Computed values

| formula | case | theory | Pt 5d character of the excess-electron orbital in the relaxed anion [%] | Cl 3p character of the excess-electron orbital in the relaxed anion [%] | C 2s character of the excess-electron orbital in the relaxed anion [%] | C 2p character of the excess-electron orbital in the relaxed anion [%] | O 2p character of the excess-electron orbital in the relaxed anion [%] | √⟨r²⟩ of the excess-electron orbital at the anion's equilibrium structure [Å] |
|---|---|---|---|---|---|---|---|---|
| gaseous PtCl(CO)2 | name: dicarbonylchloroplatinum | ωB97M-V//ωB97X-D3(BJ) | 40 | 27 | 11 | 10 | 8 | 1.9 |